{"formula": "isolated Ta_ad on Rh(111) (biaxial tension, ε = 3%)", "xc": "DFT (PBEsol)", "distance to the closest Rh atom at the energetically most favorable site [angstrom]": 2.33, "adatom z coordinate at its ground-state site, with the clean surface's topmost atom at z = 0 [angstrom]": 1.61, "net atomic charge from Bader analysis at the most stable site [e]": 1.04, "Hirshfeld spin moment (absolute value) of the adsorbed atom at its global-minimum adsorption site [μ_B]": 0.00, "energy cost of moving from the fcc to the hcp hollow [eV]": -0.254}